Calculations on LaY4AlO9 (Cm) with SevenNet-0 (machine-learned potential) yield a lowest optical phonon at the zone centre (negative if imaginary) of 67.95 cm⁻¹.
Calculations on HfSn2S5Se (Cm) (at 0.5 GPa) with r2SCAN+rVV10 yield a mean electron effective mass of 0.89 m_e.
Calculations on P8Se11O (P1) with MACE-MPA-0+D3(BJ) (machine-learned potential) (remark: without LO-TO splitting) yield a highest zone-center phonon frequency of 559 cm-1.
Calculations on VAu2 (P6/mmm) with optB86b-vdW (remark: not the ground state; doubtful) yield a formation energy of 0.10 eV/atom.
With DFT (r2SCAN), we obtain for Mg3Y3Hg3TlIn2 (Imm2) (+2.25% shear strain between [010] and [001]) a density of states within about 0.4 eV of the Fermi level of 0.308 states/eV per atom, an energy relative to the unstrained cell of 0.785 meV/atom and a shear stress of 0.502 GPa.
With hybrid DFT (HSE06), we obtain for Zr2Ni2GeSb (I-42d) a calculated band gap of 0.00 eV.
Calculations on MoCr2Ge (Ama2) (-2% biaxial strain in the (010) plane) with DFT (r2SCAN) (remark: doubtful) yield an energy relative to the unstrained cell of 15.70 meV/atom.
Calculations on As2Se3S (Cm) (on the lattice of Sb2Se3S) with RS-DDH yield a calculated smallest direct gap of 0.988 eV.
Calculations on As3N5 (C2/c) with vdW-DF2 yield a volume of 16.5 Å³/atom.
With DFT-PBEsol, we obtain for Pd5Ni4 (Immm) (-2% uniaxial strain along [100]) a net magnetic moment of 0.50 μB/atom.
With DFT (r2SCAN), we obtain for Y2CoCrO6 (R-3) (remark: doubtful) a volume of 10.9 Å³/atom.
With DD-RSH-CAM, we obtain for Ga2AsPO6 (R3m) a calculated band gap of 4.75 eV.